Computed values

crystal	method	remark	common logarithm of the rate constant of the back reaction in s⁻¹ per site, at 300 °C and unit coverages
Zn(C₂H₅)Cl* → ZnCl* + C₂H₅* on Mo(110)	harmonic transition-state theory on rev-vdW-DF2	this method missed its lab check on barriers; only an estimate, as no saddle converged; a reactant or product has no intact minimum	-8.2